Simulation summary

zinc-blende InP [F4̄3m, no. 216], hydrogen interstitial paired with sulfur replacing phosphorus, charge 0, C3v symmetry, atom: the defect's H, with 1 In as neighbours by r²SCAN (remark: the structure may be metastable in r2SCAN) -> single-atom spring constant k_max along the stiffest direction with all other atoms clamped 6.56 eV/Å², intermediate principal value of the onsite force-constant tensor Φii (all other atoms clamped) 1.80 eV/Å², lowest eigenvalue of the single-atom Hessian (all other atoms frozen) 1.79 eV/Å², harmonic zero-point energy difference (H minus D) 49 meV
isolated Sb adatom at the B-type step (triangular microfacet) on Cu(111) by r2SCAN+rVV10 (remark: this method missed its lab check on barriers) -> migration barrier on the upper terrace, by hopping 0.032 eV, Ed for hopping along the lower side of the step edge 0.385 eV, energy barrier for an adatom at the upper step edge to hop down to the lower terrace 0.704 eV, ΔEES for the hopping mechanism, ETS(descent) − ETS(terrace) 0.614 eV, Ea for step descent by exchange (initial state at the upper step edge) 0.021 eV, saddle-point energy for step descent by exchange relative to the terrace-diffusion saddle point -0.069 eV
MgSiO₃ (amorphous), reaction Si-O + HBr → Si-Br + H-O of one molecule with one Si-O bond, at one 1.66 Å bond picked for a low transition state and for a low product, with the attacked Si bonded to 4 O, and the leaving O to 1 Si and 2 Mg at angles of 93° and 115° to the bond by r2SCAN on r2SCAN+rVV10 geometries (remark: the same calculation in r2SCAN+rVV10 missed its lab check on reaction energies; a learned potential made the glass; other bonds change too; the search is unsure in glasses with a metal; the molecule splits at another bond first; the attacked bond doesn't fully break; counted from a lower form of the glass) -> reaction energy relative to the gas-phase molecule and the pristine glass (negative = exothermic) 0.85 eV
gaseous SiMe3(nPr), name: trimethyl(propyl)silane by G0W0@ωB97X-D3(BJ)//ωB97X-D3(BJ) -> BE of occupied level 1 (levels counted from the highest, degeneracies grouped) 10.2 eV, BE of occupied level 2 (levels counted from the highest, degeneracies grouped) 10.8 eV, BE of occupied level 3 (levels counted from the highest, degeneracies grouped) 12.0 eV, BE of occupied level 4 (levels counted from the highest, degeneracies grouped) 12.2 eV, BE of occupied level 5 (levels counted from the highest, degeneracies grouped) 13.2 eV, BE of occupied level 6 (levels counted from the highest, degeneracies grouped) 13.4 eV